HSE12s predicts that Y₃Sc₂In₂N₇ (No. 139) has a computed lowest direct bandgap of 1.449 eV.